Computed values

RbKPb2S3 [Cm]; GGA-PBEsol (remark: doubtful: the cell and its end members may not have kept one structure); enthalpy of mixing ΔH_mix from the C2/m end members K₂Pb₂S₃ and Rb₂Pb₂S₃: 0.098 meV atom⁻¹